Simulation summary

According to GGA-PBEsol, a neutral hafnium-site vacancy (V_Hf) in Cr₄Hf₂Ge₅ (space group Ibam) (44-atom cell) (remark: doubtful) has a mean outward shift of the defect site's first shell of neighbours of -0.061 Å and a largest shift of a host atom of 0.453 Å. According to r²SCAN, a neutral W vacancy in WGa4 (space group Im-3m) (40-atom cell) has a mean outward shift of the defect site's first shell of neighbours of -0.083 Å and a largest shift of a host atom of 0.083 Å. At the r²SCAN level, a neutral Sc vacancy (next to 12 Ni and 4 Sc) in Sc3Ni8In (space group P3m1) (36-atom cell) shows a mean outward shift of the defect site's first shell of neighbours of -0.040 Å and a largest shift of a host atom of 0.381 Å. According to r²SCAN, a neutral lanthanum-site vacancy (V_La) (next to 4 La and 12 Ni) in La₃Ni₈Au (space group Cm) (36-atom cell) has a mean outward shift of the defect site's first shell of neighbours of -0.055 Å and a largest shift of a host atom of 0.489 Å. According to GGA-PBEsol, a neutral gallium-site vacancy (V_Ga) (site 2 of 3) in MnGa₆ (space group Cmcm) (28-atom cell) has a mean outward shift of the defect site's first shell of neighbours of -0.103 Å and a largest shift of a host atom of 0.400 Å. At the r²SCAN level, a neutral Ga vacancy in Ba5Au2Ga (space group I4/mcm) (32-atom cell) shows a mean outward shift of the defect site's first shell of neighbours of 0.118 Å and a largest shift of a host atom of 0.401 Å. At the r²SCAN level, neutral antisite hafnium on the bismuth sublattice (Hf_Bi) in CuBiHfS₄ (space group Imma) (28-atom cell) shows a mean outward shift of the defect site's first shell of neighbours of -0.197 Å and a largest shift of a host atom of 0.220 Å. At the HSE level, a neutral O vacancy (site 4 of 6) in Ca4LuB3O10 (space group Cm) (36-atom cell) shows a mean outward shift of the defect site's first shell of neighbours of -0.181 Å and a largest shift of a host atom of 0.222 Å. At the r²SCAN level, a neutral zirconium-site vacancy (V_Zr) (8-fold site) in Zr₁₀In₃Bi₃ (space group P6̄2m) (32-atom cell) shows a mean outward shift of the defect site's first shell of neighbours of -0.087 Å and a largest shift of a host atom of 0.132 Å. According to r²SCAN, a neutral lead-site vacancy (V_Pb) in Rh₃InPbS₂ (space group R3̄m) (28-atom cell) has a mean outward shift of the defect site's first shell of neighbours of 0.128 Å and a largest shift of a host atom of 0.151 Å. At the r²SCAN level, a neutral Nb vacancy in Rb3NbSeTe3 (space group R3m) (32-atom cell) shows a mean outward shift of the defect site's first shell of neighbours of -0.539 Å and a largest shift of a host atom of 2.447 Å. At the r²SCAN level, a neutral scandium-site vacancy (V_Sc) (site 1 of 3) in Sc₅N₄ (space group R3̄m) (36-atom cell) shows a mean outward shift of the defect site's first shell of neighbours of 0.126 Å and a largest shift of a host atom of 0.128 Å.